Compound & Symmetry & System & Method & Remark & Overall reaction energy per atom removed [eV] \\
\hline
(010)-oriented YF3 surface & - & reaction Y* + 3 F* + SiBr4(g) → Y vacancy + YF2Br(g) + SiFBr3(g) at a top Y atom (originally bonded to 8 F), surface unit cell of 1.66 nm² & ωB97M-V//r2SCAN+rVV10 & r2SCAN+rVV10 missed its lab check on which materials etch & 6.06 \\
(100)-oriented HfF4 surface & - & reaction Hf* + 4 F* + 3 Hdmae(g) → Hf vacancy + HfF(dmae)3(g) + 3 HF(g) (dmae = 2-dimethylaminoethoxide) at a top Hf atom (originally bonded to 6 F), surface unit cell of 1.52 nm² & HSE06-D3(BJ)//r2SCAN+rVV10 & r2SCAN+rVV10 missed its lab check on which materials etch & 3.24 \\
amorphous ZrF4 & - & reaction Zr* + 4 F* + 4 CH3OH(g) → Zr vacancy + Zr(OCH3)4(g) + 4 HF(g) at a top Zr atom (originally bonded to 6 F), 1.39 nm² cell & rev-vdW-DF2//r2SCAN+rVV10 & r2SCAN+rVV10 missed its lab check on which materials etch; one site of one small amorphous model & 4.20 \\
fluorine-terminated m-ZrO2(-111) with a F surface density of 18.0 nm⁻² & - & reaction Zr* + 4 F* + HCOOH(g) → Zr vacancy + ZrF3(HCOO)(g) + HF(g) at a top Zr atom (originally bonded to 6 F; already out on the surface, 6.4 Å from its lattice site), surface: rebuilt, cell area: 1.33 nm² & ωB97M-V//r2SCAN+rVV10 & r2SCAN+rVV10 missed its lab check on which materials etch; the surface has many rebuilt forms, and lower ones may exist; the surface is metastable, as it has a lower form & 2.74 \\
solid CdF2 & Fm-3m & etch reaction CdF2(s) + Hacac(g) → CdF(acac)(g) + HF(g) & HSE06-D3(BJ)//r2SCAN+rVV10 & only r2SCAN+rVV10 has a lab check's verdict & 2.56 \\
(110)-oriented ZnF2 surface & - & reaction Zn* + 2 F* + PEt3(g) → Zn vacancy + ZnF2(PEt3)(g) at a top Zn atom (originally bonded to 5 F), surface unit cell of 1.65 nm² & rev-vdW-DF2//r2SCAN+rVV10 & not checked against measurements & 2.02 \\
bulk PbF2 & Fm-3m & etch reaction PbF2(s) + 2 PMe3(g) → PbF2(PMe3)2(g) & rev-vdW-DF2//r2SCAN+rVV10 & only r2SCAN+rVV10 has a lab check's verdict & 0.88 \\
five-coordinate site of α-AlF3(01-12) & - & reaction Al* + 3 F* + 2 iPrOH(g) → Al vacancy + AlF(OiPr)2(g) + 2 HF(g) at a top Al atom (originally bonded to 5 F), surface unit cell of 1.92 nm² & HSE06-D3(BJ)//r2SCAN+rVV10 & r2SCAN+rVV10 missed its lab check on which materials etch & 6.12 \\
solid LaCl3 & P63/m & etch reaction LaCl3(s) + CF3COOH(g) → LaCl2(CF3COO)(g) + HCl(g) & ωB97M-V//r2SCAN+rVV10 & only r2SCAN+rVV10 has a lab check's verdict & 3.50 \\
solid MgF2 & P42/mnm & etch reaction MgF2(s) + 2 NMe3(g) → MgF2(NMe3)2(g) & RPBE//r2SCAN+rVV10 & only r2SCAN+rVV10 has a lab check's verdict & 1.39 \\
surface-fluorinated α-Al2O3(0001), 15.3 F nm⁻² & - & reaction Al* + 3 F* + NH3(g) → Al vacancy + AlF2(NH2)(g) + HF(g) at a top Al atom (originally bonded to 3 O and 3 F), surface unit cell of 1.37 nm² & r2SCAN+rVV10 & this method missed its lab check on which materials etch & 5.72 \\
fluorinated (111) surface of cubic bixbyite Y2O3, 3.1 F atoms/nm² & - & reaction Y* + 3 F* + 2 SiH4(g) → Y vacancy + YH2F(g) + 2 SiH3F(g) at a top Y atom (originally bonded to 3 O and 3 F), surface unit cell of 1.94 nm² & HSE06-D3(BJ)//r2SCAN+rVV10 & r2SCAN+rVV10 missed its lab check on which materials etch & 11.10 \\
α-PdCl2(110) & - & reaction Pd* + 2 Cl* + HBr(g) → Pd vacancy + PdClBr(g) + HCl(g) at a top Pd atom (originally bonded to 4 Cl), 1.55 nm² cell & RPBE//r2SCAN+rVV10 & r2SCAN+rVV10 missed its lab check on which materials etch; another spin state is close in energy & 2.07 \\
GaF3(01-12) at its fivefold site & - & reaction Ga* + 3 F* + 3 CH3SH(g) → Ga vacancy + Ga(SCH3)3(g) + 3 HF(g) at a top Ga atom (originally bonded to 5 F), 2.01 nm² cell & rev-vdW-DF2//r2SCAN+rVV10 & r2SCAN+rVV10 missed its lab check on which materials etch & 3.22 \\
ScF3(100) at its fivefold site & - & reaction Sc* + 3 F* + 2 NMe3(g) → Sc vacancy + ScF3(NMe3)2(g) at a top Sc atom (originally bonded to 5 F), 1.62 nm² cell & ωB97M-V//r2SCAN+rVV10 & not checked against measurements; includes a rearrangement of the surface; the vacancy's form may be peculiar to r2SCAN+rVV10 & 2.52 \\
(111)-oriented CaF2 surface & - & reaction Ca* + 2 F* + 2 pyridine(g) → Ca vacancy + CaF2(py)2(g) (py = pyridine) at a top Ca atom (originally bonded to 7 F), surface unit cell of 1.52 nm² & ωB97M-V//r2SCAN+rVV10 & not checked against measurements & 4.59 \\
(110)-oriented NiF2 surface & - & reaction Ni* + 2 F* + HNMe2(g) → Ni vacancy + NiF(NMe2)(g) + HF(g) at a top Ni atom (originally bonded to 5 F), surface unit cell of 1.20 nm² & r2SCAN+rVV10 & this method missed its lab check on which materials etch & 5.77 \\
bulk AgCl & Fm-3m & etch reaction AgCl(s) + HCOOH(g) → Ag(HCOO)(g) + HCl(g) & HSE06-D3(BJ)//r2SCAN+rVV10 & only r2SCAN+rVV10 has a lab check's verdict & 3.09 \\
fluorinated rutile SnO2(110) surface with F coverage of 9.3 nm⁻² & - & reaction Sn* + 4 F* + CF3COOH(g) → Sn vacancy + SnF3(CF3COO)(g) + HF(g) at a top Sn atom (originally bonded to 5 O and 1 F), surface unit cell of 1.29 nm² & HSE06-D3(BJ)//r2SCAN+rVV10 & r2SCAN+rVV10 missed its lab check on which materials etch; sensitive to the slab's thickness & 5.72 \\
amorphous HfF4 & - & reaction Hf* + 4 F* + 3 Ga(NMe2)3(g) → Hf vacancy + HfF(NMe2)3(g) + 3 GaF(NMe2)2(g) at a top Hf atom (originally bonded to 6 F), 1.39 nm² cell & RPBE//r2SCAN+rVV10 & r2SCAN+rVV10 missed its lab check on which materials etch; one site of one small amorphous model & 1.74 \\
solid MnCl2 & R-3m & etch reaction MnCl2(s) + H(Me2amd)(g) → MnCl(Me2amd)(g) + HCl(g) (Me2amd = N,N'-dimethylacetamidinate) & HSE06-D3(BJ)//r2SCAN+rVV10 & only r2SCAN+rVV10 has a lab check's verdict & 2.79 \\
SnF4(001) & - & reaction Sn* + 4 F* + CH3CN(g) → Sn vacancy + SnF4(CH3CN)(g) at a top Sn atom (originally bonded to 6 F), 1.65 nm² cell & ωB97M-V//r2SCAN+rVV10 & not checked against measurements & 3.50 \\
solid CuCl & F-43m & etch reaction CuCl(s) + HCOOH(g) → Cu(HCOO)(g) + HCl(g) & HSE06-D3(BJ)//r2SCAN+rVV10 & only r2SCAN+rVV10 has a lab check's verdict & 3.31 \\
solid CuCl2 & C2/m & etch reaction CuCl2(s) + HNMe2(g) → CuCl(NMe2)(g) + HCl(g) & HSE06-D3(BJ)//r2SCAN+rVV10 & only r2SCAN+rVV10 has a lab check's verdict & 2.21 \\
Fe(110) with a single adatom & - & reaction Fe* + 2 HCl(g) + 2 NH3(g) → FeCl2(NH3)2(g) + H2(g) at the added Fe atom (originally bonded to 4 Fe), surface unit cell of 1.44 nm² & r2SCAN+rVV10 & not checked against measurements & -2.18 \\
HfO2(-111) (monoclinic, chlorinated surface, 9.2 Cl/nm²) & - & reaction Hf* + 4 Cl* + 4 CH3SH(g) → Hf vacancy + Hf(SCH3)4(g) + 4 HCl(g) at a top Hf atom (originally bonded to 4 O and 3 Cl), surface unit cell of 1.31 nm² & rev-vdW-DF2//r2SCAN+rVV10 & r2SCAN+rVV10 missed its lab check on which materials etch; includes the strain of a crowded layer; may include a rearrangement of the surface & 3.53 \\
solid SrF2 & Fm-3m & etch reaction SrF2(s) + HNMe2(g) → SrF(NMe2)(g) + HF(g) & ωB97M-V//r2SCAN+rVV10 & only r2SCAN+rVV10 has a lab check's verdict & 6.34 \\
solid CaO & Fm-3m & etch reaction CaO(s) + 2 HCl(g) + 2 pyridine(g) → CaCl2(py)2(g) + H2O(g) (py = pyridine) & ωB97M-V//r2SCAN+rVV10 & only r2SCAN+rVV10 has a lab check's verdict & -1.49 \\